1. amorphous Al2O3 with 7.2 OH/nm², tetrakis(dimethylamido)zirconium adsorbed, in-plane cell area 1.11 nm²: transition-state theory on r²SCAN+rVV10 (remark: not checked against measurements; crowded by its periodic images; includes a surface proton's move; one patch of a glass that a learned potential made; the slab has a lower form) Arrhenius E_des for intact molecular desorption at 250 °C 2.04 eV, base-10 logarithm of the Arrhenius A factor for non-dissociative desorption in s⁻¹ at 250 °C 23.9, log10 of the molecular desorption rate constant in s⁻¹ at 150 °C -0.5, log10 of the molecular desorption rate constant in s⁻¹ at 250 °C 4.2, log10 of the molecular desorption rate constant in s⁻¹ at 350 °C 7.3, log10 of the molecular desorption rate constant in s⁻¹ at 450 °C 9.6
2. Ru (0001), bare, tetrakis(dimethylamido)hafnium adsorbed on a full inhibitor layer of HCOOH (bound by HCOOH → CHO2* + ½ H2; 7.6 per nm²), less one molecule per cell,, in-plane cell area 1.57 nm²: transition-state theory on rev-vdW-DF2//r²SCAN+rVV10 (remark: not checked against measurements; with estimated vibrations) Arrhenius E_des for intact molecular desorption at 250 °C 0.66 eV, log10 of the molecular desorption rate constant in s⁻¹ at 150 °C 11.2, log10 of the molecular desorption rate constant in s⁻¹ at 250 °C 12.7
3. methylated amorphous SiO2 with 2.8 × 10¹⁴ Si-CH3/cm² and 1.4 × 10¹⁴ OH/cm² (SiOCH model), 1,2,4-triazole adsorbed, in-plane cell area 1.45 nm²: transition-state theory on HSE06-D3(BJ)//r²SCAN+rVV10 (remark: not checked against measurements; one patch of a glass that a learned potential made; the slab may have a lower form) Arrhenius E_des for intact molecular desorption at 250 °C 0.94 eV, log10 of the molecular desorption rate constant in s⁻¹ at 150 °C 6.0, log10 of the molecular desorption rate constant in s⁻¹ at 250 °C 8.2, log10 of the molecular desorption rate constant in s⁻¹ at 350 °C 9.6, log10 of the molecular desorption rate constant in s⁻¹ at 450 °C 10.7
4. pristine (100) surface of TiN, isopropoxodimethylaluminium adsorbed, in-plane cell area 1.16 nm²: transition-state theory on optB88-vdW//r²SCAN+rVV10 (remark: not checked against measurements) Arrhenius E_des for intact molecular desorption at 250 °C 2.56 eV, log10 of the molecular desorption rate constant in s⁻¹ at 150 °C -10.1, log10 of the molecular desorption rate constant in s⁻¹ at 250 °C -4.3, log10 of the molecular desorption rate constant in s⁻¹ at 350 °C -0.3, log10 of the molecular desorption rate constant in s⁻¹ at 450 °C 2.5
5. amorphous HfO2 with 6.7 OH per nm², (cyclopentadienyl)tris(dimethylamido)hafnium adsorbed on a full inhibitor layer of butanethiol (bound by BuSH + OH* → C4H9S* + H2O; 3.3 per nm²), less one molecule per cell,, 1.19 nm² cell: transition-state theory on optB88-vdW//r²SCAN+rVV10 (remark: not checked against measurements; one patch of a glass that a learned potential made; with estimated vibrations) Arrhenius E_des for intact molecular desorption at 250 °C 0.97 eV, log10 of the molecular desorption rate constant in s⁻¹ at 150 °C 7.6, log10 of the molecular desorption rate constant in s⁻¹ at 250 °C 9.8, log10 of the molecular desorption rate constant in s⁻¹ at 350 °C 11.3
6. bare Mo(110), MoO2Cl2 adsorbed on a full inhibitor layer of 1-hexyne (bound by BuCCH → C6H9* + ½ H2; 5.9 per nm²), less one molecule per cell,, 1.54 nm² cell: transition-state theory on r²SCAN+rVV10 (remark: not checked against measurements; it binds more strongly between the inhibitors; with estimated vibrations) Arrhenius E_des for intact molecular desorption at 400 °C 0.50 eV, base-10 logarithm of the Arrhenius A factor for non-dissociative desorption in s⁻¹ at 400 °C 16.4, log10 of the molecular desorption rate constant in s⁻¹ at 250 °C 11.6, log10 of the molecular desorption rate constant in s⁻¹ at 400 °C 12.7
7. W (110), bare, methanethiol adsorbed, in-plane cell area 1.13 nm²: transition-state theory on rev-vdW-DF2//r²SCAN+rVV10 (remark: this method missed its lab check on desorption) Arrhenius E_des for intact molecular desorption at 250 °C 1.54 eV, log10 of the molecular desorption rate constant in s⁻¹ at 150 °C -1.0, log10 of the molecular desorption rate constant in s⁻¹ at 250 °C 2.6, log10 of the molecular desorption rate constant in s⁻¹ at 350 °C 4.9, log10 of the molecular desorption rate constant in s⁻¹ at 450 °C 6.6
8. β-Si3N4(0001) with 6.0 OH and 6.0 NH per nm², methoxo(methyl)bis(methylcyclopentadienyl)hafnium adsorbed, 1.50 nm² cell: transition-state theory on optB88-vdW//r²SCAN+rVV10 (remark: not checked against measurements; the slab has a lower form) Arrhenius E_des for intact molecular desorption at 250 °C 1.17 eV, log10 of the molecular desorption rate constant in s⁻¹ at 150 °C 5.7, log10 of the molecular desorption rate constant in s⁻¹ at 250 °C 8.4, log10 of the molecular desorption rate constant in s⁻¹ at 350 °C 10.2, log10 of the molecular desorption rate constant in s⁻¹ at 450 °C 11.5